## GaCu₂ScO₄ (P3̄m1), +1.5% (0001) biaxial strain
r2SCAN results
lowest optical phonon at the zone centre (negative if imaginary): 51.73 cm⁻¹